Calculated properties

1. Ba2SiSeS4 [Cm, monoclinic]: r²SCAN50 (remark: doubtful: it includes the strain energy of another functional's geometry) energy of mixing from Ba2SiSe5 and Ba2SiS5 in the Cm structure 12.12 meV/atom